Compound, Symmetry, System, Theory, Remark, Result
ordered Mg0.75Zn0.25O, "Pmmm, orthorhombic", "V_Mg center, site 1a at 0 0 0", r2SCAN with HSE06 band edges, further charges may be stable, unpaired electrons (charge -1) 1; unpaired electrons (charge -2) 0.00
Cd3O2S, Cc, N on S's site, r2SCAN with HSE06 band edges, further charges may be stable, unpaired electrons (charge 0) 1
BeTe, F-43m, Be vacancy, r2SCAN with HSE06 band edges, further charges may be stable, unpaired electrons (charge -1) 1; unpaired electrons (charge -2) 0.00
monoclinic AlNbO4, C2/m, Al on Nb's site, r2SCAN with HSE06 band edges, -, unpaired electrons (charge +2) 0.00; unpaired electrons (charge +1) 1; unpaired electrons (charge -1) 1; unpaired electrons (charge -2) 0.00
In2AlSb3, I-4m2, Al vacancy, r2SCAN+rVV10 with HSE06 band edges, further charges may be stable, unpaired electrons (charge +1) 0.00; unpaired electrons (charge -2) 1; unpaired electrons (charge -3) 0.00
BeZnSi2P4, I-4, O on P's site, r2SCAN with HSE06 band edges, -, unpaired electrons (charge +1) 0.00; unpaired electrons (charge 0) 1; unpaired electrons (charge -1) 0.00
Ca2Sb2S5, "P2_1/c, monoclinic", Sb_i center, r2SCAN+rVV10 with HSE06 band edges, further charges may be stable, unpaired electrons (charge +3) 0.00; unpaired electrons (charge +2) 1; unpaired electrons (charge +1) 0.00; unpaired electrons (charge 0) 1; unpaired electrons (charge -1) 0.00
HgBeSe2, Pna21, La on Hg's site, r2SCAN with HSE06 band edges, -, unpaired electrons (charge +1) 0.00; unpaired electrons (charge 0) 1; unpaired electrons (charge -1) 0.00